Relaxed structures from a DFT study of the aqueous oxidation of the Si-Si bond of SiH(SiH3)2-SiH3 (a cluster model of silicon) by HO2⁻; no further explicit waters, multistep oxidation

They can include metastable forms and fragments. Learned potentials proposed many of the starting structures.

The reactants' complex (11 H, 2 O and 4 Si atoms, charge -1, singlet), relaxed in B3LYP-D4 in a continuum of water:
17
pbc="F F F"
Si 0.581 -0.685 2.313
Si 1.193 0.184 0.221
Si 0.12 2.227 -0.207
Si 0.795 -1.355 -1.505
O -2.91 -0.63 0.133
O -3.19 -0.114 -1.229
H 0.874 0.302 3.386
H -0.867 -1.012 2.356
H 1.354 -1.924 2.595
H 2.663 0.441 0.257
H 0.461 2.717 -1.569
H 0.558 3.249 0.781
H -1.354 2.08 -0.113
H 1.29 -2.707 -1.133
H 1.496 -0.922 -2.744
H -0.656 -1.458 -1.807
H -2.408 -0.393 -1.734

The products' complex (11 H, 2 O and 4 Si atoms, charge -1, singlet), relaxed in B3LYP-D4 in a continuum of water:
17
pbc="F F F"
Si 1.284 2.322 -0.01
Si -0.455 1.147 1.06
Si -1.963 0.394 -0.587
Si 0.781 -2.661 -0.423
O 0.112 -0.082 1.993
O 0.04 -2.333 0.963
H 2.02 1.443 -0.959
H 0.742 3.475 -0.784
H 2.274 2.857 0.968
H -1.181 2.125 1.925
H -3.035 -0.465 -0.013
H -1.273 -0.384 -1.651
H -2.615 1.565 -1.24
H -0.142 -3.172 -1.487
H 1.464 -1.466 -1.019
H 1.847 -3.709 -0.289
H 0.1 -1.055 1.553

An intermediate (11 H, 2 O and 4 Si atoms, charge -1, singlet), relaxed in B3LYP-D4 in a continuum of water:
17
pbc="F F F"
Si -0.072 -1.383 -2.341
Si 0.813 -0.165 -0.539
Si 0.965 1.997 -1.443
Si -0.578 -0.308 1.563
O -1.771 -0.309 2.972
O -1.145 -0.808 4.194
H -1.466 -0.938 -2.639
H -0.163 -2.845 -2.044
H 0.676 -1.275 -3.63
H 2.249 -0.621 -0.477
H -0.396 2.547 -1.718
H 1.614 2.959 -0.502
H 1.72 2.112 -2.728
H 0.386 0.579 2.286
H -0.313 -1.774 1.664
H -1.748 0.232 0.795
H -0.77 -0.001 4.589

An intermediate (11 H, 2 O and 4 Si atoms, charge -1, singlet), relaxed in B3LYP-D4 in a continuum of water:
17
pbc="F F F"
Si 0.632 -1.896 -0.905
Si 0.396 0.374 0.146
Si -1.235 0.904 -1.45
Si -0.357 -0.666 2.125
O 0.35 1.975 1.092
O 0.853 3.099 0.295
H 1.334 -1.831 -2.236
H -0.6 -2.706 -1.204
H 1.484 -2.861 -0.124
H 1.835 0.615 -0.217
H -1.783 2.293 -1.405
H -0.743 0.691 -2.844
H -2.399 -0.014 -1.28
H -0.91 0.185 3.22
H 0.75 -1.461 2.734
H -1.423 -1.645 1.764
H 1.815 2.944 0.289

An intermediate (11 H, 2 O and 4 Si atoms, charge -1, singlet), relaxed in B3LYP-D4 in a continuum of water:
17
pbc="F F F"
Si -2.426 -0.058 -1.014
Si -0.186 -0.468 -1.605
Si 0.602 1.69 -1.09
Si 1.23 -0.701 2.431
O 2.145 -1.124 1.077
O 1.486 -2.271 0.462
H -2.572 0.096 0.468
H -3.344 -1.188 -1.371
H -3.096 1.157 -1.585
H -0.316 -0.305 -3.11
H -0.123 2.873 -1.661
H 2.028 1.9 -1.498
H 0.592 1.926 0.389
H -0.149 -0.343 2.037
H 1.968 0.462 2.973
H 1.207 -1.826 3.394
H 0.954 -1.82 -0.295
